{"formula": "HgZnSTe", "sg": "R3m", "xc": "PBEsol", "calculated band gap [eV]": 0.0}
{"formula": "hexagonal SZn", "case": "+2.4% axial strain in the [0001] direction", "experimental value": "unstrained SZn (2H, P63mc): band gap = 3.91 eV (2 K, gap at Gamma)", "xc": "HSE06@PBE", "calculated band gap [eV]": 3.3}